First-principles data

r2SCAN+rVV10 run on TiO2(112) [I4_1/amd]/Lu2WO6(100), lattice match 2 finished: work of separation = 1.28 J m-2, shortest nearest-neighbour distance across the interface = 1.82 angstrom, dipole potential step across the interface = 0.964 eV
r2SCAN+rVV10 run on film of Ga(010) on NaF(001) (remark: this method failed a lab check: a work of adhesion's change between two substrates) finished: work of separation = 0.220 J m-2, work of adhesion (limited to the metal's work of cohesion) = 0.218 J m-2, Young's contact angle = 147 deg
r2SCAN+rVV10 run on Zr(0001)/WC(11-20) finished: work of separation = 4.96 J m-2, shortest nearest-neighbour distance across the interface = 2.12 angstrom, work function of Zr minus that of WC = -0.469 eV
r2SCAN+rVV10 run on P-4m2 AlInP2(100) [zincblende (110)] on R-3m CdCN2(01-12), fit 3 finished: work of separation = 0.735 J m-2, shortest nearest-neighbour distance across the interface = 1.80 angstrom, dipole potential step across the interface = 1.22 eV
r2SCAN+rVV10 run on P63/mmc CuAlO2(10-10) on P63/mmc MoSe2(0001) finished: work of separation = 0.403 J m-2, shortest nearest-neighbour distance across the interface = 3.09 angstrom, dipole potential step across the interface = -0.112 eV
r2SCAN+rVV10 run on SrNb2O6(010)/NdRhO3(100) finished: work of separation = 2.04 J m-2, shortest nearest-neighbour distance across the interface = 1.94 angstrom, dipole potential step across the interface = -0.00852 eV
r2SCAN+rVV10 run on SiGe(110)/CuGaS2(101) finished: work of separation = 1.27 J m-2, shortest nearest-neighbour distance across the interface = 2.24 angstrom, dipole potential step across the interface = 0.147 eV
r2SCAN+rVV10 run on Ag3PSe4(110)/As2S3(010) finished: work of separation = 0.283 J m-2, shortest nearest-neighbour distance across the interface = 2.79 angstrom, dipole potential step across the interface = 0.278 eV
r2SCAN+rVV10 run on Fd-3m ZnAl2S4(110) on P-4m2 InGaP2(100) [zincblende (110)] finished: work of separation = 0.690 J m-2, shortest nearest-neighbour distance across the interface = 2.34 angstrom, dipole potential step across the interface = 0.597 eV
r2SCAN+rVV10 run on P63/mmc MgMoN2(10-12) on F-43m GaAs(100), fit 2 finished: work of separation = 1.28 J m-2, shortest nearest-neighbour distance across the interface = 1.87 angstrom, dipole potential step across the interface = 0.152 eV
r2SCAN+rVV10 run on Pt(111)/Ca3V2O8(201) (remark: this method failed a lab check: work of separation) finished: work of separation = 1.15 J m-2
r2SCAN+rVV10 run on P6/mmm La10Si8O3(10-10) on P4mm BaTiO3(210) (remark: this method failed a lab check: work of separation) finished: work of separation = 1.61 J m-2
r2SCAN+rVV10 run on ZrSi2(010)/BaZrN2(001) (remark: this method failed a lab check: work of separation) finished: work of separation = 1.08 J m-2
r2SCAN+rVV10 run on ZnGeP2(100)/Sr2TiO4(001) finished: work of separation = 1.08 J m-2, shortest nearest-neighbour distance across the interface = 1.82 angstrom, dipole potential step across the interface = 2.66 eV
r2SCAN+rVV10 run on Im-3m Nb(110) on P63/mmc Er(10-11) finished: work of separation = 2.96 J m-2, shortest nearest-neighbour distance across the interface = 2.94 angstrom, work function of Nb minus that of Er = 1.40 eV
r2SCAN+rVV10 run on Zr3Al3C5(0001)/Au(111) finished: work of separation = 2.93 J m-2, shortest nearest-neighbour distance across the interface = 2.46 angstrom, work function of Zr3Al3C5 minus that of Au = -2.49 eV
r2SCAN+rVV10 run on SrWO4(112)/La2SiO5(100) finished: work of separation = 1.28 J m-2, shortest nearest-neighbour distance across the interface = 2.47 angstrom, dipole potential step across the interface = 1.81 eV
r2SCAN+rVV10 run on Bi(0001)/Cu(111) finished: work of separation = 1.23 J m-2, shortest nearest-neighbour distance across the interface = 2.62 angstrom, work function of Bi minus that of Cu = -0.771 eV
r2SCAN+rVV10 run on Pd(100)/cubic CdSe(100) (remark: this method failed a lab check: work of separation) finished: work of separation = 2.46 J m-2
r2SCAN+rVV10 run on RbCl(110)/ZrS2(0001), lattice match 2 finished: work of separation = 0.217 J m-2, shortest nearest-neighbour distance across the interface = 3.41 angstrom, dipole potential step across the interface = -0.220 eV
r2SCAN+rVV10 run on MgO(100)/CoF2(110) finished: work of separation = 0.863 J m-2, shortest nearest-neighbour distance across the interface = 1.99 angstrom, dipole potential step across the interface = -1.99 eV
r2SCAN+rVV10 run on Fm-3m TiN(100) on I4/mmm Ba4Sb2O(001) (remark: this method failed a lab check: work of separation) finished: work of separation = 0.584 J m-2
r2SCAN+rVV10 run on TiN(100)/K2O(111) (remark: this method failed a lab check: work of separation) finished: work of separation = 0.324 J m-2
r2SCAN+rVV10 run on LaScO3(111)/BaCu2S2(001) finished: work of separation = 1.36 J m-2, shortest nearest-neighbour distance across the interface = 1.89 angstrom, dipole potential step across the interface = -1.93 eV
r2SCAN+rVV10 run on InAs(110)/CaCN2(01-12) finished: work of separation = 0.398 J m-2, shortest nearest-neighbour distance across the interface = 2.39 angstrom, dipole potential step across the interface = 1.00 eV
r2SCAN+rVV10 run on Si(111)/K3P(10-10) finished: work of separation = 1.18 J m-2, shortest nearest-neighbour distance across the interface = 2.27 angstrom, dipole potential step across the interface = 2.93 eV
r2SCAN+rVV10 run on P63/mmc Ti(0001) on Fd-3m Bi2Ru2O7(100) finished: work of separation = 6.44 J m-2, shortest nearest-neighbour distance across the interface = 1.83 angstrom, work function of Ti minus that of Bi2Ru2O7 = 0.451 eV
r2SCAN+rVV10 run on La2TiO5(100)/Ba2NF(10-14) finished: work of separation = 1.36 J m-2, shortest nearest-neighbour distance across the interface = 2.31 angstrom, dipole potential step across the interface = 1.16 eV
r2SCAN+rVV10 run on hexagonal CdSe(11-20)/PbTe(100) finished: work of separation = 0.305 J m-2, shortest nearest-neighbour distance across the interface = 2.97 angstrom, dipole potential step across the interface = 0.374 eV
r2SCAN+rVV10 run on P6/mmm TaB2(0001) on I4/mcm Zr2Si(101) finished: work of separation = 4.09 J m-2, shortest nearest-neighbour distance across the interface = 2.63 angstrom, work function of TaB2 minus that of Zr2Si = 1.60 eV
r2SCAN+rVV10 run on La4Ti3O12(10-14)/BeTe(100) finished: work of separation = 1.50 J m-2, shortest nearest-neighbour distance across the interface = 1.52 angstrom, dipole potential step across the interface = -2.68 eV
r2SCAN+rVV10 run on P-421c Pd4S(100) on P-6m2 WC(11-20) finished: work of separation = 5.00 J m-2, shortest nearest-neighbour distance across the interface = 2.21 angstrom, work function of Pd4S minus that of WC = 0.0351 eV